crystal & space group & case & theory & remark & result & observed \\
\hline
Zr4AgGa & I422 & -1.6% uniaxial strain along [100] & HISS & - & near-Fermi-level density of states (DOS, window half-width ≈ 0.2 eV) 0.814 states/eV per atom & - \\
FeNaO3 & R-3c, no. 167 & - & r2SCAN & not the ground state & volume per atom 9.5 Å³/atom & - \\
ZrSc2Ba3O9 & P-3m1, no. 164 & - & r2SCAN & - & ΔH_f -3.23 eV atom⁻¹ & - \\
PbCd4S5 & R3m, no. 160 & - & r2SCAN+rVV10 & doubtful: it includes the strain energy of another functional's geometry & ΔH_f -0.72 eV atom⁻¹ & - \\
Cu2CdSiTeS3 & Cm & - & PBEsol & doubtful & low-frequency dielectric constant 12.0 & - \\
In2Pt3Sr & P6/mmm, no. 191 & - & r2SCAN & - & ΔH_f -0.76 eV atom⁻¹ & - \\
ordered Mg0.5Cd0.5PtO3 & R3, no. 146 & in the MgZnPt2O6 lattice & r2SCANh & - & calculated minimum vertical band gap 2.232 eV & - \\
L21 Ru2VSi & - & under 10 GPa & HSE06 & not the ground state & near-Fermi-level density of states (DOS, window half-width ≈ 0.2 eV) 0.403 states/eV per atom; spin polarization ratio near the Fermi energy 99.75 %; maximum local spin moment 1.104 Bohr magnetons & - \\
Al2Zn2Sr & I4/mmm, no. 139 & - & r2SCAN & - & mass per unit volume 4.446 g/cm^3; average nearest-neighbour interatomic distance 2.727 Å; lattice parameter along the a axis 4.229 Å; c lattice constant 11.37 Å; average nearest-neighbor distance at the 16-coordinate Sr site 3.398 Å & - \\
GaCdRbBr6 & P312, no. 149 & - & PBEsol & - & single-crystal elastic constant C33 14.37 GPa; single-crystal elastic constant C44 5.61 GPa; VRH Poisson's ratio 0.333; polycrystalline longitudinal elastic wave velocity v_l 2.365 km s⁻¹; S-wave velocity of the polycrystalline material 1.183 km s⁻¹; Θ_D (elastic) 121.4 K & - \\
Al2ZnAgCa & Imm2, no. 44 & - & HSE12s+SOC & - & near-Fermi-level density of states (DOS, window half-width ≈ 0.2 eV) 0.380 states/eV per atom & - \\
NiCoIn2Sb2 & R3m, no. 160 & under biaxial strain of -1% in the (10-10) plane & r2SCAN & - & calculated energy band gap 0.00 eV & - \\
ZnCd3SeS2Te & Cm & - & PET-OMat-S (machine-learned potential) & - & volume per atom 27.9 Å³/atom & - \\
Ga3CdCa & I-4m2, no. 119 & - & BEEF-vdW & - & near-Fermi-level density of states (DOS, window half-width ≈ 0.2 eV) 0.244 states/eV per atom & - \\
C49 HfSi2 & Cmcm & - & HSE06 & - & calculated energy band gap 0.00 eV & band gap = 0 eV (metallic, no gap) \\
Ge3Si6C & Cm, no. 8 & - & PBEsol & - & bulk elastic modulus 96 GPa & - \\